Simulation summary

r2SCAN run on monoclinic aluminium oxide [Cm], neutral Al monovacancy, 30-atom host supercell finished: net spin moment of the cell = 3 μB
r2SCAN run on cubic NaBa4B3N6 [Im-3m], neutral N self-interstitial, 28-atom host supercell finished: net spin moment of the cell = 1 μB, largest spin moment on one atom = 0.290 μB
r2SCAN run on rhombohedral In7Te10 [R32], substitutional Fe impurity at the In site (site 1 of 3), substituted fraction x = 1/14 finished: net spin moment of the cell = 5 μB, largest spin moment on one atom = 3.625 μB
TM run on FeC6N6H8O2 [C2/m], S substituting for O, 1 in 4 finished: net spin moment of the cell = 8 μB, largest spin moment on one atom = 3.608 μB